Sn2PbSi5 (Pm), +3.6% biaxial strain in the (001) plane, other dimensions held by LAK -> density of states within about 0.2 eV of the Fermi level 0.012 states/eV per atom